Calculated properties

| compound | case | functional | remark | change in vacuum level on surface modification, aligned to the potential in the slab interior [eV] |
|---|---|---|---|---|
| rearranged OH-bearing amorphous Al₂O₃ surface at an adsorbed HF coverage of 0.9 nm⁻² | surface area of 1.11 nm² per cell | rev-vdW-DF2//r2SCAN+rVV10 | a rebuilt layer, which a real surface needn't reach; one patch of a glass that a learned potential made | 0.06 |
| surface of amorphous HfO₂, initially clean, with HCl adsorbed at an areal density of 15.1 nm⁻² | surface area of 1.20 nm² per cell | r2SCAN+rVV10 | a rebuilt layer, which a real surface needn't reach; one patch of a glass that a learned potential made | 1.09 |